At the LDA level, the MgTi5 (11-20) surface (space group P-6m2) (slab thickness = 7.3 Å) shows a density of electronic states g(E) within roughly 0.2 eV on either side of the Fermi level of 1.343 states/eV per atom.